1. MoSi2 (C222): DFT (PBE) net magnetization 0.00 μB/atom
2. AlGaGdSc2 (P42nm): DFT (r2SCAN) net magnetization 1.99 μB/atom